Q: What does r²SCAN give for Fe substituting for Al in Ca3AlO (Pm-3m) (25% Fe)?
A: The lattice constant a is 4.823 Å, the mean distance from the doped site to its 12 nearest neighbours is 3.434 Å and the change in volume per atom is -0.040 %.

Q: What does HISS give for Ru substituting for Sb (3-fold site) in Sb2AsS2 (C2/m) (1 in 12) (remark: doubtful)?
A: The calculated widest gap near the Fermi level is 0.773 eV.

Q: What does HISS give for the tetragonal RhAg$_{3}$Zn$_{4}$ (110) surface (P4/mmm) (10.8 Å slab) (remark: doubtful)?
A: The density of states within about 0.2 eV of the Fermi level is 0.247 states/eV per atom.

Task: estimate the LDA result for iridium-site cobalt (CoIr) (next to 6 Al, 4 Ir, 2 Ru and 2 Ti) in orthorhombic Ti$_{2}$Ru$_{3}$Ir$_{3}$Al$_{4}$ (Imm2) (1-in-6 replacement) (remark: doubtful: it includes the strain energy of another functional's geometry).
Answer: substitution energy 0.89 eV

Task: estimate the PBEsol result for MgZnSn2P4O16 (C2/m).
Answer: formation energy -2.19 eV/atom

Q: What does SevenNet-0 (machine-learned potential) give for trigonal TiNbFe$_{4}$ (P$\bar{3}$m1)?
A: The formation energy is -0.28 eV/atom.

Q: What does SevenNet-0 (machine-learned potential) give for monoclinic Hf$_{2}$SnSe$_{6}$ (C2/m) (remark: doubtful: it includes the strain energy of another functional's geometry)?
A: The formation energy is -1.02 eV/atom.

Q: What does OFR2 give for monoclinic In$_{3}$Ga$_{3}$SeTe$_{5}$ (Cm)?
A: The calculated widest gap near the Fermi level is 0.917 eV and the calculated gap between filled and empty levels is 0.917 eV.

Q: What does r²SCAN give for tetragonal Sc$_{2}$Cu$_{2}$In (P4/mbm)?
A: The density of states within about 0.2 eV of the Fermi level is 0.708 states/eV per atom.

Task: estimate the HSE06+D3(BJ) result for monoclinic ZrTe$_{2}$S$_{6}$ (C2/m).
Answer: calculated widest gap near the Fermi level 1.466 eV and calculated gap between filled and empty levels 1.466 eV

Task: estimate the HSE06 result for tetragonal RuCo$_{4}$Al$_{5}$ (P4/mmm).
Answer: density of states within about 0.2 eV of the Fermi level 0.165 states/eV per atom

Q: What does PBEsol give for the orthorhombic HfAuIn (001) surface (Cmcm) (6.8 Å slab)?
A: The surface energy is 1.38 J/m2.

Q: What does PET-MAD-S 1.6 (machine-learned potential) give for Al3Ga3NP3As2 (Pm)?
A: The shear modulus (Hill average) is 50.99 GPa, the Young's modulus (Hill average) is 127.1 GPa, the highest zone-centre vibration of the computed cell is 541.9 cm⁻¹, the energy of mixing from Ga6NP3As2 and Al6NP3As2 in the Pm structure is 12.67 meV/atom, the Poisson's ratio (Hill average) is 0.247 and the Vickers hardness (empirical estimate) is 7.700 GPa.

Task: estimate the r²SCAN result for monoclinic V$_{2}$Se$_{3}$ (Cm).
Answer: shear modulus (Hill average) 35.92 GPa, Young's modulus (Hill average) 90.22 GPa, Poisson's ratio (Hill average) 0.256, longitudinal speed of sound in a polycrystal 4.297 km/s, transverse speed of sound in a polycrystal 2.461 km/s and elastic Debye temperature 305.2 K

Task: estimate the PBEsol result for a neutral yttrium-on-aluminum antisite defect (YAl) in tetragonal MgY$_{2}$Al (P4/mmm) (pure-element reservoirs, 32-atom supercell).
Answer: formation energy 1.84 eV

Q: What does HSE06 give for tin-site phosphorus (PSn) (next to 2 Ge and 2 Si) in triclinic Sn$_{2}$GeSi$_{9}$ (P1) (1-in-4 replacement)?
A: The calculated widest gap near the Fermi level is 0.317 eV and the calculated gap between filled and empty levels is 0.000 eV.

Task: estimate the HISS result for the rhombohedral Ba$_{4}$SSe$_{3}$ (11$\bar{2}$0) surface (R$\bar{3}$m) (4.6 Å slab).
Answer: calculated band gap 3.55 eV

Task: estimate the r²SCAN result for triclinic Mg$_{4}$NiB$_{15}$ (P1) (far configuration).
Answer: shortest distance between the two Ni atoms 3.710 Å

Task: estimate the HSE06 result for orthorhombic MoPd$_{2}$Ge$_{3}$ (Pmc2$_{1}$).
Answer: density of states within about 0.4 eV of the Fermi level 0.237 states/eV per atom

Task: estimate the SevenNet-0 (machine-learned potential) result for oxygen-site sulfur (SO) in a sheet of Ge$_{2}$O$_{3}$ (1-in-18 replacement).
Answer: substitution energy 2.61 eV

Task: estimate the r²SCAN+D3(BJ) result for Zr2SeTe2S (Cm).
Answer: shear modulus (Hill average) 19.75 GPa, Young's modulus (Hill average) 48.15 GPa, energy of mixing from Zr2SeTe3 and Zr2SeS3 in the Pm structure 2.126 meV/atom and Poisson's ratio (Hill average) 0.219

Q: What does r²SCAN give for the tetragonal trinickel silicide (100) surface (I4/mmm) (7.0 Å slab)?
A: The work function is 4.76 eV.

Task: estimate the PET-OMat-S (machine-learned potential) result for the rhombohedral vanadium sesquioxide (11$\bar{2}$0) surface (R$\bar{3}$) (9.5 Å slab).
Answer: surface energy 1.29 J/m2

Q: What does r²SCAN give for a neutral vacancy on the aluminum sublattice (VAl) (next to 4 Al, 6 Co and 4 Cu) in tetragonal Co$_{3}$CuAl$_{2}$ (P4mm) (pure-element reservoirs, 24-atom supercell) (remark: doubtful: it includes the strain energy of another functional's geometry)?
A: The formation energy is 2.34 eV.